First-principles data

formula, symmetry, system, method, remark, result
beta-Mg3As2, P-3m1, -, GGA-PBEsol, doubtful, m_e* 0.32 m₀
tungsten(IV) telluride, -, "ultrathin sheet, double layer, interlayer rotation 180°, Te at the W top site", LDA, -, conduction band minimum below the vacuum level 3.90 eV